First-principles data

A substitutional Ga impurity at the Ge site (Ga_Ge) in Cu2GeTe3 in Cc (1 in 6) was studied in PET-OMat-S (machine-learned potential), where its substitution energy E_sub equals -0.83 eV.

Within PET-OMat-S (machine-learned potential), a substitutional Au impurity at the Pd site (Au_Pd) (site 2 of 2) in D022 TaPd3 (1 in 27) is found to have a substitution energy E_sub of 0.53 eV.

Within LDA, a substitutional Sn impurity at the Se site (Sn_Se) in beta-InSe (1 in 16) (remark: doubtful: it includes the strain energy of another functional's geometry) is found to have a substitution energy E_sub of 2.57 eV.

Within PBEsol, Sn substituting for Mg in AlB2-type MgB2 in P6/mmm (1 in 24) is found to have a substitution energy E_sub of 2.05 eV.

A substitutional Zr impurity at the Pd site (Zr_Pd) (site 3 of 3) in vysotskite (PdS) in P4_2/m (1 in 16) was studied in PBEsol, where its substitution energy E_sub equals -2.15 eV.

A substitutional P impurity at the O site (P_O) in delafossite PtCoO2 (1 in 14) was studied in N12 (remark: doubtful: it includes the strain energy of another functional's geometry), where its substitution energy E_sub equals 2.92 eV.

Within MACE-MPA-0 (machine-learned potential), O substituting for N in InGaNSb in Pmn21 (1 in 8) is found to have a substitution energy E_sub of -2.70 eV.

A substitutional Sr impurity at the Ca site (Sr_Ca) in intermetallic CaPd3Au2 in P6/mmm (1 in 6) was studied in HSE06, where its substitution energy E_sub equals -0.21 eV.

S substituting for As (site 4 of 4) in GaAl4PAs4 in P1 (1 in 12) was studied in PET-MAD-S 1.6 (machine-learned potential), where its substitution energy E_sub equals -0.63 eV.

Within HSE06, Pd substituting for Cu in Cu2HgSnTe4 in I-42m (1 in 8) (remark: doubtful: it includes the strain energy of another functional's geometry) is found to have a substitution energy E_sub of 0.44 eV.

Within PET-OMat-S (machine-learned potential), a substitutional Pt impurity at the Pd site (Pt_Pd) (site 1 of 5) in intermetallic Pd7Ag5 in Pmm2 (1 in 21) is found to have a substitution energy E_sub of 0.10 eV.

Within PET-OMat-S (machine-learned potential), a substitutional Ta impurity at the Ti site (Ta_Ti) in ordered Hf0.8Ti0.2C in I4/m (1 in 4) is found to have a substitution energy E_sub of -0.34 eV.

A substitutional Al impurity at the Co site (Al_Co) in intermetallic MgLa2Co2 in P4/mbm (1 in 12) was studied in HSE06 (remark: doubtful: the cell isn't fully relaxed), where its substitution energy E_sub equals -11.09 eV.

Within PBEsol, Au substituting for Bi (6-fold site) in pilsenite (Bi4Te3) in R-3m (1 in 16) is found to have a substitution energy E_sub of 1.11 eV.

Within PBEsol, Se substituting for Sb (site 1 of 3) in GaAl5As3Sb3 in Pmm2 (1 in 6) is found to have a substitution energy E_sub of -0.28 eV.

A substitutional Ge impurity at the Ga site (Ge_Ga) (site 5 of 5) in Ga5AlAsSb5 in Pm (1 in 20) was studied in r²SCAN+SOC (remark: doubtful: it includes the strain energy of another functional's geometry), where its substitution energy E_sub equals 1.11 eV.